compound; space group; case; theory; cell volume per atom [Å^3/atom]
K4NaCl5; Immm; at 4 GPa; DFT (PBE); 26